Computed values

hexagonal La2O3 (space group P-3m1), Al on La's site next to a vacancy of O, charge -2, spin 1, on the O site with 4 La at a mean 2.39 Å, about C1 symmetry, nucleus: La with 6 O at 2.38 to 2.85 Å, 3.92 Å from the atom with the most spin; DD-PBE0 on HSE06 geometries (remark: hardly checked against measurements for such a metal; the ground state is unsure; probably depends on the cell's size; the orbital term is left out, and may be large; the isotropic part lacks core polarization); ¹³⁹La Fermi contact hyperfine coupling 33.9 MHz; b(¹³⁹La) (A∥ = a$_{iso}$ + 2b) 7.12 MHz